Simulation summary

[DFT-PBEsol] C5Ta3W2 [C2/m], -3% biaxial strain in the (001) plane: distance from tantalum to the furthest atom in its first coordination sphere = 2.222 Å, perpendicular strain ε⊥ along the (001) normal = 2.144 %
[DFT-PBE] O5Ta2 [Pmmn], -1.5% uniaxial strain along [001]: distance from tantalum to the furthest atom in its first coordination sphere = 2.230 Å, mean transverse normal strain = 0.184 %
[DFT (LDA)] Hf2O8TaW [Cmmm], -1% biaxial strain in the (001) plane: distance from tantalum to the furthest atom in its first coordination sphere = 2.035 Å, perpendicular strain ε⊥ along the (001) normal = 1.046 %
[DFT-PBE] WTa3O8 [Pmmm], +1.6% uniaxial strain along [100]: distance from tantalum to the furthest atom in its first coordination sphere = 2.082 Å, mean transverse normal strain = -0.464 %
[DFT-PBEsol] NbO5Ta [Pm], +1% biaxial strain in the (001) plane: distance from tantalum to the furthest atom in its first coordination sphere = 2.150 Å, perpendicular strain ε⊥ along the (001) normal = -0.640 %
[DFT-PBEsol] C6Ta5Zr [P2/m], -3% biaxial strain in the (001) plane: distance from tantalum to the furthest atom in its first coordination sphere = 2.222 Å, perpendicular strain ε⊥ along the (001) normal = 2.158 %
[DFT-PBEsol] TaZn2 [Cmmm], +0.8% uniaxial strain along [001]: distance from tantalum to the furthest atom in its first coordination sphere = 2.837 Å, mean transverse normal strain = -0.256 %
[DFT-PBEsol] CuTaS3 [Pnma], +1% biaxial strain in the (001) plane: distance from tantalum to the furthest atom in its first coordination sphere = 2.764 Å, perpendicular strain ε⊥ along the (001) normal = -0.791 %
[DFT-r2SCAN] As5Nb3Ta2 [C2/m], at 3 GPa: distance from tantalum to the furthest atom in its first coordination sphere = 2.959 Å, volumetric change = -2.384 %
[DFT-r2SCAN] Al9NbTaTi [Fmm2]: distance from tantalum to the furthest atom in its first coordination sphere = 2.874 Å
[DFT-PBE] TaW6 [Fmmm], +1% biaxial strain in the (010) plane: distance from tantalum to the furthest atom in its first coordination sphere = 2.848 Å, perpendicular strain ε⊥ along the (010) normal = -0.873 %
[DFT-r2SCAN] O5TaV [P21/m], -3% biaxial strain in the (010) plane: distance from tantalum to the furthest atom in its first coordination sphere = 2.176 Å, perpendicular strain ε⊥ along the (010) normal = 2.300 %
[DFT-r2SCAN] Ta3As5 [Pmmm]: distance from tantalum to the furthest atom in its first coordination sphere = 2.872 Å
[DFT-r2SCAN] IrNbPtTa5 [Pmm2], +2% biaxial strain in the (100) plane: distance from tantalum to the furthest atom in its first coordination sphere = 3.211 Å, perpendicular strain ε⊥ along the (100) normal = -1.050 %
[DFT-r2SCAN] TiTaNb2Ru4 [Amm2], at 6 GPa: distance from tantalum to the furthest atom in its first coordination sphere = 3.275 Å, volumetric change = -2.276 %
[DFT-r2SCAN] CNTaV [Pmm2], -1.5% uniaxial strain along [100]: distance from tantalum to the furthest atom in its first coordination sphere = 2.230 Å, mean transverse normal strain = 0.262 %